Computed values

[DD-PBE0 on HSE06 geometries] 2H-AlN, Ti dopant on an Al site complexed with an interstitial H atom, q = -2, S = 1, approx. Cs point group: spin population summed over all Al atoms = 0.16 electrons, spin population summed over all H atoms = 0.10 electrons, spin population summed over all N atoms = 0.23 electrons, spin population summed over all Ti atoms = 1.50 electrons
[r2SCAN on HSE06 geometries] alpha-Al₂O₃ (No. 167), Ca dopant on an Al site complexed with an interstitial Cu atom, charge state +1, total spin 1/2, approximate point group C1: spin population summed over all Al atoms = 0.00 electrons, spin population summed over all Ca atoms = 0.00 electrons, spin population summed over all Cu atoms = 0.63 electrons, spin population summed over all O atoms = 0.37 electrons